Formula  Space group  System  Functional  Remark  Quadrupolar coupling constant CQ for nitrogen-14 [MHz]
wurtzite AlN  P63mc  Hf on Al's site next to Mg on Al's site, charge -1, spin 1/2, about Cs symmetry, nucleus: N with 4 Al at 1.87 to 1.90 Å, 3.55 Å from the atom with the most spin  PBEsol on HSE06 geometries  the sign means little, as η is near 1  0.05